First-principles data

compound  symmetry  method  theoretical smallest direct gap [eV]
Pd₂PtHg₂O₈  C2/m  DFT-r2SCAN  1.222